Computed values

| Compound | Symmetry | Case | Theory | Remark | Result |
|---|---|---|---|---|---|
| formation of MoO2(HCl)(NH2)* from MoO2(NH3)Cl* on the Mo/N-terminated (001) surface of β-Mo2N | - | - | RPBE//rev-vdW-DF2 | this method puts whole depositions too far uphill; a bond is so stretched that an adsorbate may be little more than its pieces | energy of reaction with all species adsorbed separately 1.35 eV |
| free-standing HfO2 slab (parent phase: monoclinic P21/c, orientation: (100), cation layers: 6) | - | substitutional NH on O sites, 1 per side per 27 Å² cell | HSE06 on r²SCAN+rVV10 geometries | not checked against measurements; sensitive to the arrangement of H; the k-mesh can miss a band edge | electron affinity (EA) based on the bulk conduction band edge, averaged over the top and bottom surfaces 1.38 eV |
| an isolated pair of neutral As and Mo atoms | - | lowest electronic state found, relative to the separate atoms | scalar-relativistic PBE0 | not checked against measurements | pair interaction energy at an interatomic distance of 0.7 Å 644.1 eV; pair interaction energy at an interatomic distance of 0.8 Å 392.4 eV; pair interaction energy at an interatomic distance of 0.9 Å 249.0 eV; pair interaction energy at an interatomic distance of 1 Å 160.5 eV; pair interaction energy at an interatomic distance of 1.1 Å 104.0 eV; pair interaction energy at an interatomic distance of 1.2 Å 67.84 eV |
| Rh | Fm-3m | unsupported 0.67-nm-thick nanosheet with (110) faces, made, slab of 5 atomic layers, ordered N adlayer (9.8 atoms/nm²) on the top surface, 300 K, transport along [001] | r2SCAN | not checked against measurements; magnetic here, unlike the bulk, perhaps spuriously; functionals differ widely on its moments | ballistic Landauer conductance per width 9.40 G₀/nm; ballistic conductance per unit cross-sectional area 1.08 ×10¹⁵ S/m²; conductance per unit cross section relative to bulk in the ballistic limit 0.455; σ/σ_bulk in the constant relaxation time approximation with τ = τ_bulk 0.199; majority-spin fraction of the ballistic conductance 58 %; ballistic conductance ratio G/G_clean (same crystallographic direction) 0.696 |
| am-Ga2O3 | - | O atom (neighbours Ga at 1.83 Å (which has 4 O), Ga at 1.84 Å (4 O), Ga at 1.86 Å (4 O); 2.45 Å from the defect) at an O vacancy holding one H (charge +1; as H on metal; the missing O was bonded to 3 Ga; nearest metals Ga at 1.8 Å, Ga at 1.8 Å, Ga at 2.6 Å, Ga at 3.1 Å and Ga at 3.4 Å) | LAK on r²SCAN geometries | such values missed their lab check; a learned potential made the glass | ¹⁷O quadrupolar coupling constant C_Q 5.67 MHz; EFG asymmetry parameter η 0.52 |
| Mo(N(CH3)2)4 adsorbed on Mo(321) | - | - | RPBE//rev-vdW-DF2 | the same calculation in rev-vdW-DF2 missed its lab check; some starts fell apart, so it may be short-lived | Ead (negative = bound) -0.95 eV; formation energy (reference phases: Mo(s), CH4(g), NH3(g), H2(g)) 9.99 eV |
| polar orthorhombic (Pca21) HfO2 with Sr on 3.12% of the cation sites and compensating vacancies on 1.56% of the O sites | - | (111) film at +3% biaxial strain, one quasi-random Hf31SrO63 cell, uniform polarization reversal with the polar and spacer layers swapping roles | r2SCAN | the same calculation in r2SCAN+rVV10 missed its lab check; real films switch at far lower fields | intrinsic coercive field for forward switching, from the steepest slope of the energy path 7.6 MV/cm; backward-switching intrinsic Ec, from the steepest gradient of the energy–polarization path 6.9 MV/cm |
| free-standing puckered GeS ML with C at one S site | - | - | dielectric-dependent range-separated hybrid r²SCAN | the defect holds the carrier little better than the perfect sheet does; an unsure charge correction; such values missed their lab check | (2+/+) CTL above the VBM -0.28 eV; (2+/+) CTL below the CBM 3.74 eV; (+2/+1) charge transition level relative to the vacuum level -6.42 eV |
| CH2CCHC adsorbed on Ir(111) precovered with 3.9 O per nm² | - | 1.03 nm² cell | rev-vdW-DF2 | - | net QTAIM charge on the adsorbate -0.47 e; work function change upon adsorption, ΔΦ -0.65 eV; highest harmonic vibrational frequency of the adsorbate 3043 1/cm |
| amorphous multicomponent oxide with In, Ga and Zn cations in a mole ratio of 4:2:3 | - | O atom (neighbours In at 2.01 Å (which has 5 O), In at 2.12 Å (6 O), In at 2.20 Å (5 O); 2.64 Å from the defect) at an O vacancy holding one H (charge -1; as H on metal; the missing O was bonded to 2 In and 1 Ga; nearest metals In at 1.9 Å, In at 2.1 Å, Ga at 2.9 Å, In at 3.1 Å and Ga at 3.2 Å) | LAK ΔSCF on r²SCAN geometries | not checked against measurements; a learned potential made the glass; it may ionize in a larger cell; metals trap two of the electrons, and in HSE06 such forms are almost never as stable as charge +1; includes a lasting rearrangement of the glass; without the cell's charged background, about 0.2 eV higher per unit of positive charge | O 1s binding energy relative to the average for oxygen in the defect-free film -0.62 eV |
| 4H-SiC | P63mc | Na(Si), 4H phase, silicon k position, q = -3, orientation-averaged, no scattering by free electrons or holes | r²SCAN + T-matrix and Boltzmann transport | this method missed its lab check on dopants that give free carriers; the defect's scattering is probably a little low | defect concentration nd that lowers κL by 10% at room temperature 6e+18 cm⁻³; defect concentration nd that lowers κL by 50% at room temperature 1.2e+20 cm⁻³ |
| Cu_2 supported on Si(100)(2×1)-Cl, two Cl per dimer (one on each dimer atom) | - | lowest-energy geometry found, no chemical reaction with the support | PBEsol | the same calculation in r2SCAN+rVV10 missed its lab check; an atom lies within the surface; rests on an intact structure that is metastable against reacting with the surface; a cluster changed between flat and heaped in this method | per-atom dissociation energy of the supported cluster into isolated adatoms 0.17 eV; energy required to detach a single atom from the cluster onto the bare surface as an isolated adatom 0.34 eV; per-atom energy with the bulk metal as zero 1.41 eV; energy released per atom on forming the adsorbed cluster from free gas-phase atoms (positive if exothermic) 2.66 eV |
| Si-O bond-breaking step in the acid hydrolysis of borosilicate glass by aqueous H3O⁺ (cluster model SiF3-OB(OH)2) | - | extra explicit waters: 3, etchant: 1 M, mechanism: associative | ωB97M-V/SMD//B3LYP-D4 | this method missed its lab check; in ωB97M-V/SMD it lies below a neighboring minimum, so is no barrier from that side; probably too high, as the hydronium must stay beside the bond | G_rel of the 3rd TS (H transfer, T = 25 °C, zero at separated reactants) 48.9 kJ mol⁻¹ |
| SiCl2F2 adsorbed on Si-terminated IrSi(011) (axes b < a < c) | - | - | detailed balance with unit sticking on optB88-vdW//rev-vdW-DF2 | the same calculation in rev-vdW-DF2 missed its lab check on binding energies | log₁₀ of the desorption rate coefficient in s⁻¹ at 200 °C 11.6; log₁₀ of the desorption rate coefficient in s⁻¹ at 300 °C 12.3; log₁₀ of the desorption rate coefficient in s⁻¹ at 400 °C 12.7 |
| alpha-cristobalite SiO2 (101) surface carrying 4.9 × 10¹⁴ single silanols/cm² | - | gain peak (mostly the symmetric C-H stretch of CH3 bonded to O) in the infrared difference spectrum (after less before, reacting groups only, field normal to the surface, 20 cm-1 line width) of the step O-H* + Hf(MeCp)2Me(OMe) → O-Hf(MeCp)2(OMe)* + CH4, lateral cell size 1.6 nm² | r²SCAN+rVV10 | not checked against measurements; the product may have lower forms | infrared intensity per cell of a single line as high as the gain peak 23 km/mol |
| Be/O co-substituted wurtzite Al0.75Sc0.25N (8.33% of cation sites Be, 8.33% of anion sites O) | - | zero external stress, random alloy modelled by one Al32Sc12Be4N44O4 SQS, no domain walls | r²SCAN+rVV10 | - | e33^clamped-ion -0.50 C/m2; internal-relaxation part of the piezoelectric stress coefficient e33 2.86 C/m2; C33 at fixed internal atomic coordinates 385 GPa |
| zinc blende GaP | F-43m | O(i), neutral charge state, defect density 1×10²⁰ cm⁻³ | r²SCAN + T-matrix and Boltzmann transport | this method missed its lab check; rough, as an atom is too loosely held to be harmonic | κ_lat(200 K) 77.0 W m⁻¹ K⁻¹; κ_lat(400 K) 42.5 W m⁻¹ K⁻¹; κ_lat(600 K) 29.4 W m⁻¹ K⁻¹ |
| gaseous ReH | - | name: rhenium monohydride | r²SCAN-D4//ωB97X-D3(BJ) | not checked against measurements | vertical ionization potential 7.20 eV; adiabatic ionization energy 7.20 eV; EA (vertical) 0.77 eV; adiabatic electron affinity EA_ad 0.85 eV |
| amorphous multicomponent oxide with In, Ga and Zn cations in a mole ratio of 1:3:6 | - | Zn atom (bonded to 4 O; 3.45 Å from the defect) at an O vacancy holding one H (charge -1; as H on metal; the missing O was bonded to 1 Ga and 3 Zn; nearest metals Ga at 1.8 Å, Zn at 1.9 Å, Zn at 2.2 Å, Zn at 2.6 Å and Zn at 3.3 Å) | r2SCAN | such values missed their lab check; a learned potential made the glass; metals trap two of the electrons, and in HSE06 such forms are almost never as stable as charge +1 | ⁶⁷Zn quadrupole coupling C_Q (eQV_zz/h) 48.0 MHz; EFG asymmetry parameter η 0.35 |
| binding of C7H3NO4²⁻ to [Ga(H2O)6]³⁺ in water to give [Ga(C7H3NO4)(H2O)3]⁺ and 3 H2O | - | ligand, in any protonation state: dipicolinate | LC-ωPBE-D3(BJ)/SMD//B3LYP-D4 with no outer waters | the same calculation in ωB97M-V/SMD missed its lab check; the method's mean absolute error on like measurements is 8.8 log units | common logarithm of the equilibrium binding constant at 25 °C 31.8 |
| dissociative electron attachment to gas-phase RuCl2Br2 yielding RuCl2Br⁻ + Br | - | - | B2GP-PLYP-D3(BJ)//ωB97X-D3(BJ) | not checked against measurements | thermochemical reaction threshold ΔE(0 K) -1.37 eV |
| CH2* dissociation to CH* + H* on the TiN(100) surface exposing both N and Ti | - | - | optB88-vdW//rev-vdW-DF2 | not checked against measurements | energy of reaction with all species adsorbed separately 0.68 eV |
| low-density amorphous InGaZnO4 (5.24 g/cm³) | - | metal with a share of the trapped electrons at an O vacancy holding one H (charge -1; with two electrons trapped on metals) | HSE06 ΔSCF on r²SCAN geometries | not checked against measurements; a learned potential made the glass; some sites may ionize in a larger cell; most sites are probably less stable than at charge +1 | 1σ spread of the Ga 2p core-level binding-energy shift over 7 sites where that atom is Ga 0.30 eV; 1σ spread of the Zn 2p core-level binding-energy shift over 8 sites where that atom is Zn 0.34 eV |
| gaseous SiBr(OMe) | - | name: bromo(methoxo)silicon | binary-encounter-Bethe (BEB) theory on Hartree-Fock orbitals with an ωB97M-V threshold | not checked against measurements | total electron-impact ionization cross section at 70 eV 11.2 Å²; total electron-impact ionization cross section at 100 eV 10.7 Å²; total electron-impact ionization cross section at 200 eV 8.28 Å²; total electron-impact ionization cross section at 500 eV 4.78 Å²; total electron-impact ionization cross section at 1000 eV 2.88 Å² |